At the rev-vdW-DF2 level, Mo(110) slab with a CH2CHCH2 adsorbate layer (1.12 nm² cell) shows a ΔE_f per adsorbate at 0.9 nm^-2 vs. CH4(g) and H2(g), mean of 1.11 eV, a ΔE_f per adsorbate at 1.8 nm^-2 vs. CH4(g) and H2(g), mean of 1.11 eV, a ΔE_f per adsorbate at 2.7 nm^-2 vs. CH4(g) and H2(g), mean of 1.14 eV, a ΔE_f per adsorbate at 3.6 nm^-2 vs. CH4(g) and H2(g), mean of 1.30 eV, a ΔE_f per adsorbate at 4.5 nm^-2 vs. CH4(g) and H2(g), mean of 1.68 eV and a ΔE_f per adsorbate at 5.3 nm^-2 vs. CH4(g) and H2(g), mean of 2.13 eV.
According to RPBE//rev-vdW-DF2, Ru(0001) slab with a CN adsorbate layer (1.02 nm² cell) has a mean formation energy per adsorbate at 1.0 per nm², referenced to CH4(g), NH3(g) and H2(g) of 2.30 eV, a mean formation energy per adsorbate at 2.0 per nm², referenced to CH4(g), NH3(g) and H2(g) of 2.31 eV, a mean formation energy per adsorbate at 3.9 per nm², referenced to CH4(g), NH3(g) and H2(g) of 2.36 eV, a mean formation energy per adsorbate at 4.9 per nm², referenced to CH4(g), NH3(g) and H2(g) of 2.47 eV, a mean formation energy per adsorbate at 6.9 per nm², referenced to CH4(g), NH3(g) and H2(g) of 2.64 eV and a mean formation energy per adsorbate at 7.9 per nm², referenced to CH4(g), NH3(g) and H2(g) of 2.75 eV.
According to rev-vdW-DF2, atomic F overlayer on Si-terminated TiSi2(111), Strukturbericht type C54 (1.36 nm² cell) (remark: not checked against measurements; the surface itself rearranges) has an integral formation energy per adsorbate at 4.4 nm⁻², referred to gaseous F2 of -3.98 eV, an integral formation energy per adsorbate at 6.6 nm⁻², referred to gaseous F2 of -3.95 eV and an integral formation energy per adsorbate at 8.8 nm⁻², referred to gaseous F2 of -3.96 eV.